Calculated properties

Sn3Ge5SeTe7 (P1), neutral Sn vacancy (site 1 of 3), 32-atom cell, from the pure elements
functional: MACE-MPA-0 (machine-learned potential)
energy of formation: 0.39 eV

PtAuAg2 (Pmm2)
functional: vdW-DF-cx
density of states N(E) averaged over approximately E_F ± 0.2 eV: 0.352 states/eV per atom
Fermi velocity averaged over the Fermi surface: 8.029 10⁵ m/s

Rb2MoO2S2(001) (C2/c), d_slab = 8.4 Å
functional: r²SCAN+SOC
surface formation energy: 0.16 J/m^2

Bi2Sb2STe5 (Cm)
functional: rev-vdW-DF2
remark: doubtful: the gap is so narrow that the bands may be crossed or inverted
calculated E_g^dir: 0.053 eV

pyrochlore Ca2Ta2O7, Sb incorporated on the Ca sublattice (Sb_Ca), substituted fraction x = 1/8
functional: LDA
remark: doubtful
net spin magnetisation per cell: 0.408 Bohr magnetons
largest local magnetic moment (spin contribution): 0.055 Bohr magnetons

RbLi2F3(100) (I4/mmm), d_slab = 7.7 Å
functional: r²SCAN
ionization potential (IP): 7.17 eV

Mn3ReO6(010) (P2_1/c), d_slab = 7.8 Å
functional: r²SCAN
remark: not the ground state; doubtful: the result may have an error that comes from the set-up or the analysis
largest local magnetic moment (spin contribution): 4.223 Bohr magnetons

ZrVI6 (P-31m), neutral Ar in an interstitial position (Ar_i), periodic cell with 24 atoms
functional: rVV10
remark: not the ground state
net spin magnetisation per cell: 9 Bohr magnetons
largest local magnetic moment (spin contribution): 2.491 Bohr magnetons

La6AlSb2(10-10) (P-62m), d_slab = 22.0 Å
functional: HSE12
calculated electronic band gap: 0.00 eV

Li2PtF6(100) (P4_2/mnm), d_slab = 9.3 Å
functional: HISS
calculated E_g^dir: 2.086 eV

Pb2Sn4ZnHgSe8 (C2/m)
functional: PET-OMat-S (machine-learned potential)
remark: doubtful: the cell and its end members may not have kept one structure
formation energy referenced to the P2/m phases of PbSn2HgSe4 and PbSn2ZnSe4: 2.286 meV atom⁻¹

BaAu2ZnIn (I-4m2)
functional: r²SCAN
a: 4.534 angstrom
cell parameter along the c axis: 12.01 angstrom
crystallographic density D_x: 9.570 g/cm^3
average nearest-neighbor distance: 2.908 angstrom
minimum interatomic distance: 2.757 angstrom

Ta4AlSi (P4/mcc), neutral B interstitial, 24-atom cell, from the pure elements
functional: LDA
remark: doubtful: it includes the strain energy of another functional's geometry
energy of formation: 0.42 eV

PtPdCu6 (P4/mmm)
functional: r²SCAN
a: 3.678 angstrom
cell parameter along the c axis: 7.357 angstrom

La3AuGa3Ge2 (P-62m)
functional: r²SCAN+D3(BJ)-ATM+SOC
density of states N(E) averaged over approximately E_F ± 0.2 eV: 0.481 states/eV per atom

ordered In0.4Al0.6Sb (I-4m2)
functional: r²SCAN
formation energy per atom: -0.25 eV per atom

TlIn4I5 (Immm), neutral Cu in an interstitial position (Cu_i), 30-site supercell, all Δμ = 0 relative to the elemental phases
functional: HSE06
remark: doubtful: it includes the strain energy of another functional's geometry
energy of formation: 1.97 eV

CaNiIn2 (Cmcm)
functional: PBEsol
mean atomic volume: 20.7 A^3/atom

Ba2VN3 (Cmcm), neutral N vacancy defect (Va_N) (5-fold site), periodic cell with 36 atoms
functional: LDA
remark: doubtful
net spin magnetisation per cell: 0.200 Bohr magnetons
largest local magnetic moment (spin contribution): 0.034 Bohr magnetons

La6NO5 (C2/m)
functional: MACE-MPA-0 (machine-learned potential)
lowest ω_opt(Γ) (< 0 if imaginary): 94.70 1/cm

V4GeSiN2 (P-6m2), neutral V vacancy (site 2 of 2), 32-atom cell
functional: r²SCAN
density of states N(E) averaged over approximately E_F ± 0.4 eV: 0.679 states/eV per atom

1T-PdSe2 (P-3m1), Ni substituting for Pd, 1 in 9
functional: SCAN+rVV10
energy of substitution: 0.09 eV

Y4SnTe4(010) (C2/m), d_slab = 8.6 Å
functional: SCAN+rVV10
remark: doubtful: it includes the strain energy of another functional's geometry
surface formation energy: 0.89 J/m^2

SnPt3S4Se4 (Cm)
functional: optB88-vdW
remark: doubtful: it includes the strain energy of another functional's geometry
formation energy per atom: -0.42 eV per atom